DFT results

[r2SCAN meta-GGA] Co3Ni2CuTe2 [P3m1]: compression modulus = 45 GPa
[r2SCAN meta-GGA] Ca4NbO4 [I4/mmm]: compression modulus = 121 GPa